Computed values

Formula & Space group & Case & Functional & Remark & Result \\
\hline
Al$_{4}$GaB$_{7}$N$_{12}$ & P3m1 & - & PET-OMat-S (machine-learned potential) & - & elastic modulus C$_{44}$ 143.5 GPa; highest zone-center phonon frequency of the computed cell 1106 1/cm; excess enthalpy over a mechanical mixture of P3m1 AlB$_{2}$N$_{3}$ and P3m1 AlGa$_{2}$N$_{3}$ 59.78 meV per atom; Voigt-Reuss-Hill Poisson ratio ν$_{VRH}$ 0.236; estimated Vickers hardness (empirical correlation) 24.74 GPa; longitudinal wave speed c$_{L}$ in a polycrystal 11.38 km/s \\
In$_{3}$Al$_{2}$PAs$_{4}$ & R3m & (11$\bar{2}$0) surface plane, 6.3 Å slab & SCAN & - & VBM depth below vacuum 5.37 eV \\
InGaBi2 & P-4m2 & (001) surface, 4.7 Å film & DFT (LDA) & doubtful: the k-mesh, or the interpolation on it, may be too coarse & near-Fermi-level density of states (DOS, window half-width ≈ 0.2 eV) 0.217 states/eV per atom \\
diamond-cubic Ge & Fd-3m & (001) surface, 7.1 Å film, hydrogen-capped & DFT-PBEsol & - & VBM depth below vacuum 4.93 eV \\